DFT results

1. 4H-SiC, gallium substituting for silicon, polytype 4H, site Si_h, q = -1, N_def = 1E20 cm^-3, carrier scattering excluded: r2SCAN + T-matrix and Boltzmann transport (remark: this method missed its lab check on dopants that give free carriers) mean phonon-defect scattering rate at 2 THz (mass perturbation only) 0.18 ns⁻¹, mean phonon-defect scattering rate at 3 THz (mass perturbation only) 1.1 ns⁻¹, mean phonon-defect scattering rate at 4 THz (mass perturbation only) 4.8 ns⁻¹, mean phonon-defect scattering rate at 6 THz (mass perturbation only) 83 ns⁻¹, mean phonon-defect scattering rate at 8 THz (mass perturbation only) 130 ns⁻¹, mean phonon-defect scattering rate at 12 THz (mass perturbation only) 55 ns⁻¹
2. zinc-blende InAs (F-43m), Si on In's site, charge +1, no free-carrier scattering, 1e20 defects/cm³: HSE06 (partly with r2SCAN force constants) + T-matrix and Boltzmann transport (remark: the same calculation in r2SCAN missed its lab check on dopants that give free carriers) mean phonon-defect scattering rate at 0.5 THz (mass perturbation only) 0.030 ns⁻¹, mean phonon-defect scattering rate at 1 THz (mass perturbation only) 0.61 ns⁻¹, mean phonon-defect scattering rate at 1.5 THz (mass perturbation only) 5.8 ns⁻¹, mean phonon-defect scattering rate at 2 THz (mass perturbation only) 37 ns⁻¹
3. diamond cubic Si (Fd-3m), substitutional tin impurity, neutral, defect concentration 1 × 10²⁰ cm⁻³: PBEsol (partly with r2SCAN force constants) + T-matrix and Boltzmann transport (remark: the same calculation in r2SCAN missed its lab check) mean phonon-defect scattering rate at 1 THz (mass perturbation only) 0.41 ns⁻¹, mean phonon-defect scattering rate at 1.5 THz (mass perturbation only) 3.1 ns⁻¹, mean phonon-defect scattering rate at 2 THz (mass perturbation only) 21 ns⁻¹, mean phonon-defect scattering rate at 3 THz (mass perturbation only) 160 ns⁻¹, mean phonon-defect scattering rate at 4 THz (mass perturbation only) 53 ns⁻¹, mean phonon-defect scattering rate at 6 THz (mass perturbation only) 50 ns⁻¹
4. C (Fd-3m), Ce on C's site, neutral, 1e20 defects/cm³: r2SCAN + T-matrix and Boltzmann transport (remark: this method missed its lab check) mean phonon-defect scattering rate at 4 THz (mass perturbation only) 10 ns⁻¹, mean phonon-defect scattering rate at 6 THz (mass perturbation only) 310 ns⁻¹, mean phonon-defect scattering rate at 8 THz (mass perturbation only) 600 ns⁻¹, mean phonon-defect scattering rate at 12 THz (mass perturbation only) 90 ns⁻¹, mean phonon-defect scattering rate at 16 THz (mass perturbation only) 57 ns⁻¹, mean phonon-defect scattering rate at 24 THz (mass perturbation only) 76 ns⁻¹
5. β-Ga2O3, sulfur substituting for oxygen, 3-fold O site (2 Ga_oct neighbors), q = 0, n_def = 1e20 cm⁻³: PBEsol (partly with r2SCAN force constants) + T-matrix and Boltzmann transport (remark: the same calculation in r2SCAN missed its lab check; the longest shear waves are probably too slow) mean phonon-defect scattering rate at 1 THz (mass perturbation only) 0.0047 ns⁻¹
6. zinc-blende GeSi, zirconium substituting for germanium, ordered host, charge-neutral defect with zirconium relaxed off-center, defect density 1E20/cm³: r2SCAN + T-matrix and Boltzmann transport (remark: this method missed its lab check; the real, disordered material conducts heat much less well) mean phonon-defect scattering rate at 0.5 THz (mass perturbation only) 0.00064 ns⁻¹, mean phonon-defect scattering rate at 1 THz (mass perturbation only) 0.011 ns⁻¹, mean phonon-defect scattering rate at 1.5 THz (mass perturbation only) 0.072 ns⁻¹, mean phonon-defect scattering rate at 2 THz (mass perturbation only) 0.36 ns⁻¹, mean phonon-defect scattering rate at 3 THz (mass perturbation only) 5.7 ns⁻¹, mean phonon-defect scattering rate at 4 THz (mass perturbation only) 4.9 ns⁻¹
7. monoclinic ZrO2 (P21/c), N on O's site, threefold O site, charge -1, no free-carrier scattering, 1e20 defects/cm³: PBEsol (partly with r2SCAN force constants) + T-matrix and Boltzmann transport (remark: the same calculation in r2SCAN missed its lab check on dopants that give free carriers; the host's anharmonic force constants fit less well than usual) mean phonon-defect scattering rate at 1.5 THz (mass perturbation only) 0.00030 ns⁻¹, mean phonon-defect scattering rate at 2 THz (mass perturbation only) 0.0010 ns⁻¹, mean phonon-defect scattering rate at 3 THz (mass perturbation only) 0.0079 ns⁻¹, mean phonon-defect scattering rate at 4 THz (mass perturbation only) 0.12 ns⁻¹, mean phonon-defect scattering rate at 6 THz (mass perturbation only) 0.65 ns⁻¹, mean phonon-defect scattering rate at 8 THz (mass perturbation only) 2.9 ns⁻¹
8. GaInZnO4 (R3m), antimony substituting for gallium, ordered host, 1×10²⁰ defects per cm³ in charge state 0: PBEsol (partly with r2SCAN force constants) + T-matrix and Boltzmann transport (remark: the same calculation in r2SCAN missed its lab check; the real, disordered material conducts heat much less well) mean phonon-defect scattering rate at 0.5 THz (mass perturbation only) 0.0035 ns⁻¹, mean phonon-defect scattering rate at 1 THz (mass perturbation only) 0.058 ns⁻¹, mean phonon-defect scattering rate at 1.5 THz (mass perturbation only) 0.34 ns⁻¹, mean phonon-defect scattering rate at 2 THz (mass perturbation only) 1.2 ns⁻¹, mean phonon-defect scattering rate at 3 THz (mass perturbation only) 3.3 ns⁻¹, mean phonon-defect scattering rate at 4 THz (mass perturbation only) 28 ns⁻¹
9. zinc-blende AlP (F-43m), Y on Al's site, neutral, 1e20 defects/cm³: PBEsol (partly with r2SCAN force constants) + T-matrix and Boltzmann transport (remark: the same calculation in r2SCAN missed its lab check; from a small supercell, whose images affect the defect strongly) mean phonon-defect scattering rate at 1 THz (mass perturbation only) 0.26 ns⁻¹, mean phonon-defect scattering rate at 1.5 THz (mass perturbation only) 2.0 ns⁻¹, mean phonon-defect scattering rate at 2 THz (mass perturbation only) 12 ns⁻¹, mean phonon-defect scattering rate at 3 THz (mass perturbation only) 120 ns⁻¹, mean phonon-defect scattering rate at 4 THz (mass perturbation only) 47 ns⁻¹, mean phonon-defect scattering rate at 6 THz (mass perturbation only) 33 ns⁻¹
10. cubic BP, chromium substituting for boron, charge q = 0, 2S = 3, n_def = 1×10²⁰ cm⁻³: HSE06 (partly with r2SCAN force constants) + T-matrix and Boltzmann transport (remark: the same calculation in r2SCAN missed its lab check; leaves out scattering by the defect's spin or reorientation; rough, as its electronic state depends on the k-points; rough, as an atom is too loosely held to be harmonic) mean phonon-defect scattering rate at 1.5 THz (mass perturbation only) 0.063 ns⁻¹, mean phonon-defect scattering rate at 2 THz (mass perturbation only) 0.22 ns⁻¹, mean phonon-defect scattering rate at 3 THz (mass perturbation only) 1.4 ns⁻¹, mean phonon-defect scattering rate at 4 THz (mass perturbation only) 6.6 ns⁻¹, mean phonon-defect scattering rate at 6 THz (mass perturbation only) 120 ns⁻¹, mean phonon-defect scattering rate at 8 THz (mass perturbation only) 81 ns⁻¹
11. α-Al2O3, molybdenum substituting for aluminum, charge q = 0, 2S = 3, n_def = 1×10²⁰ cm⁻³: r2SCAN + T-matrix and Boltzmann transport (remark: this method missed its lab check; leaves out scattering by the defect's spin or reorientation) mean phonon-defect scattering rate at 2 THz (mass perturbation only) 0.58 ns⁻¹, mean phonon-defect scattering rate at 3 THz (mass perturbation only) 4.5 ns⁻¹, mean phonon-defect scattering rate at 4 THz (mass perturbation only) 29 ns⁻¹, mean phonon-defect scattering rate at 6 THz (mass perturbation only) 210 ns⁻¹, mean phonon-defect scattering rate at 8 THz (mass perturbation only) 84 ns⁻¹, mean phonon-defect scattering rate at 12 THz (mass perturbation only) 42 ns⁻¹
12. zinc-blende InP (F-43m), tellurium substituting for phosphorus, charge +1, defect conc. 1E20 cm-3, w/o free-carrier scattering: HSE06 (partly with r2SCAN force constants) + T-matrix and Boltzmann transport (remark: the same calculation in r2SCAN missed its lab check on dopants that give free carriers) mean phonon-defect scattering rate at 0.5 THz (mass perturbation only) 0.034 ns⁻¹, mean phonon-defect scattering rate at 1 THz (mass perturbation only) 0.85 ns⁻¹, mean phonon-defect scattering rate at 1.5 THz (mass perturbation only) 12 ns⁻¹, mean phonon-defect scattering rate at 2 THz (mass perturbation only) 21 ns⁻¹, mean phonon-defect scattering rate at 3 THz (mass perturbation only) 8.4 ns⁻¹
13. wurtzite ZnO (P63mc), Sn on Zn's site, charge +2, no free-carrier scattering, 1e20 defects/cm³: PBEsol (partly with r2SCAN force constants) + T-matrix and Boltzmann transport (remark: the same calculation in r2SCAN missed its lab check on dopants that give free carriers; the change in the bonds probably reaches beyond the atoms calculated; the longest shear waves are probably too slow) mean phonon-defect scattering rate at 0.5 THz (mass perturbation only) 0.0087 ns⁻¹, mean phonon-defect scattering rate at 1 THz (mass perturbation only) 0.15 ns⁻¹
14. β-Si3N4 (P63/m), scandium substituting for silicon, charge -1, defect conc. 1E20 cm-3, w/o free-carrier scattering: r2SCAN + T-matrix and Boltzmann transport (remark: this method missed its lab check on dopants that give free carriers; this method makes the pure crystal's conductivity far too high) mean phonon-defect scattering rate at 2 THz (mass perturbation only) 0.049 ns⁻¹, mean phonon-defect scattering rate at 3 THz (mass perturbation only) 0.36 ns⁻¹, mean phonon-defect scattering rate at 4 THz (mass perturbation only) 0.96 ns⁻¹, mean phonon-defect scattering rate at 6 THz (mass perturbation only) 8.5 ns⁻¹, mean phonon-defect scattering rate at 8 THz (mass perturbation only) 21 ns⁻¹, mean phonon-defect scattering rate at 12 THz (mass perturbation only) 19 ns⁻¹
15. bixbyite In2O3, selenium substituting for oxygen, neutral, defect concentration 1 × 10²⁰ cm⁻³: HSE06 (partly with r2SCAN force constants) + T-matrix and Boltzmann transport (remark: the same calculation in r2SCAN missed its lab check) mean phonon-defect scattering rate at 0.5 THz (mass perturbation only) 0.0044 ns⁻¹, mean phonon-defect scattering rate at 1 THz (mass perturbation only) 0.072 ns⁻¹, mean phonon-defect scattering rate at 1.5 THz (mass perturbation only) 0.39 ns⁻¹, mean phonon-defect scattering rate at 2 THz (mass perturbation only) 1.4 ns⁻¹, mean phonon-defect scattering rate at 3 THz (mass perturbation only) 6.1 ns⁻¹, mean phonon-defect scattering rate at 4 THz (mass perturbation only) 9.4 ns⁻¹
16. rutile SnO2 (P42/mnm), nickel substituting for tin, neutral, defect concentration 1 × 10²⁰ cm⁻³: r2SCAN + T-matrix and Boltzmann transport (remark: this method missed its lab check) mean phonon-defect scattering rate at 1.5 THz (mass perturbation only) 0.20 ns⁻¹, mean phonon-defect scattering rate at 2 THz (mass perturbation only) 0.66 ns⁻¹, mean phonon-defect scattering rate at 3 THz (mass perturbation only) 4.3 ns⁻¹, mean phonon-defect scattering rate at 4 THz (mass perturbation only) 21 ns⁻¹, mean phonon-defect scattering rate at 6 THz (mass perturbation only) 40 ns⁻¹, mean phonon-defect scattering rate at 8 THz (mass perturbation only) 34 ns⁻¹
17. MgO (Fm-3m), gold substituting for magnesium, charge -1, defect conc. 1E20 cm-3, w/o free-carrier scattering: r2SCAN + T-matrix and Boltzmann transport (remark: this method missed its lab check on dopants that give free carriers) mean phonon-defect scattering rate at 2 THz (mass perturbation only) 12 ns⁻¹, mean phonon-defect scattering rate at 3 THz (mass perturbation only) 560 ns⁻¹, mean phonon-defect scattering rate at 4 THz (mass perturbation only) 170 ns⁻¹, mean phonon-defect scattering rate at 6 THz (mass perturbation only) 46 ns⁻¹, mean phonon-defect scattering rate at 8 THz (mass perturbation only) 27 ns⁻¹, mean phonon-defect scattering rate at 12 THz (mass perturbation only) 22 ns⁻¹
18. zinc-blende GaAs (F-43m), B on As's site, charge -2, no free-carrier scattering, 1e20 defects/cm³: PBEsol (partly with r2SCAN force constants) + T-matrix and Boltzmann transport (remark: the same calculation in r2SCAN missed its lab check on dopants that give free carriers) mean phonon-defect scattering rate at 0.5 THz (mass perturbation only) 0.011 ns⁻¹, mean phonon-defect scattering rate at 1 THz (mass perturbation only) 0.19 ns⁻¹, mean phonon-defect scattering rate at 1.5 THz (mass perturbation only) 1.2 ns⁻¹, mean phonon-defect scattering rate at 2 THz (mass perturbation only) 6.2 ns⁻¹, mean phonon-defect scattering rate at 3 THz (mass perturbation only) 26 ns⁻¹, mean phonon-defect scattering rate at 4 THz (mass perturbation only) 7.8 ns⁻¹
19. wurtzite AlN, gold substituting for aluminum, charge -2, defect conc. 1E20 cm-3, w/o free-carrier scattering: r2SCAN + T-matrix and Boltzmann transport (remark: this method missed its lab check on dopants that give free carriers; rough, as an atom is too loosely held to be harmonic) mean phonon-defect scattering rate at 2 THz (mass perturbation only) 8.9 ns⁻¹, mean phonon-defect scattering rate at 3 THz (mass perturbation only) 180 ns⁻¹, mean phonon-defect scattering rate at 4 THz (mass perturbation only) 510 ns⁻¹, mean phonon-defect scattering rate at 6 THz (mass perturbation only) 84 ns⁻¹, mean phonon-defect scattering rate at 8 THz (mass perturbation only) 56 ns⁻¹, mean phonon-defect scattering rate at 12 THz (mass perturbation only) 76 ns⁻¹
20. wurtzite GaN (P63mc), silicon substituting for gallium, charge +1, defect conc. 1E20 cm-3, w/o free-carrier scattering: PBEsol (partly with r2SCAN force constants) + T-matrix and Boltzmann transport (remark: the same calculation in r2SCAN missed its lab check on dopants that give free carriers) mean phonon-defect scattering rate at 1 THz (mass perturbation only) 0.017 ns⁻¹, mean phonon-defect scattering rate at 1.5 THz (mass perturbation only) 0.084 ns⁻¹, mean phonon-defect scattering rate at 2 THz (mass perturbation only) 0.26 ns⁻¹, mean phonon-defect scattering rate at 3 THz (mass perturbation only) 1.3 ns⁻¹, mean phonon-defect scattering rate at 4 THz (mass perturbation only) 5.1 ns⁻¹, mean phonon-defect scattering rate at 6 THz (mass perturbation only) 37 ns⁻¹
21. 3C-GaP, oxygen substituting for phosphorus, charge -1, defect conc. 1E20 cm-3, w/o free-carrier scattering: PBEsol (partly with r2SCAN force constants) + T-matrix and Boltzmann transport (remark: the same calculation in r2SCAN missed its lab check on dopants that give free carriers; from a small supercell, whose images affect the defect strongly) mean phonon-defect scattering rate at 0.5 THz (mass perturbation only) 0.00050 ns⁻¹, mean phonon-defect scattering rate at 1 THz (mass perturbation only) 0.0086 ns⁻¹, mean phonon-defect scattering rate at 1.5 THz (mass perturbation only) 0.051 ns⁻¹, mean phonon-defect scattering rate at 2 THz (mass perturbation only) 0.22 ns⁻¹, mean phonon-defect scattering rate at 3 THz (mass perturbation only) 2.1 ns⁻¹
22. cubic BAs (F-43m), Se on As's site, charge +1, no free-carrier scattering, 1e20 defects/cm³: PBEsol (partly with r2SCAN force constants) + T-matrix and Boltzmann transport (remark: the same calculation in r2SCAN missed its lab check on dopants that give free carriers) mean phonon-defect scattering rate at 1.5 THz (mass perturbation only) 0.00077 ns⁻¹, mean phonon-defect scattering rate at 2 THz (mass perturbation only) 0.0027 ns⁻¹, mean phonon-defect scattering rate at 3 THz (mass perturbation only) 0.019 ns⁻¹, mean phonon-defect scattering rate at 4 THz (mass perturbation only) 0.13 ns⁻¹, mean phonon-defect scattering rate at 6 THz (mass perturbation only) 0.53 ns⁻¹, mean phonon-defect scattering rate at 8 THz (mass perturbation only) 0.81 ns⁻¹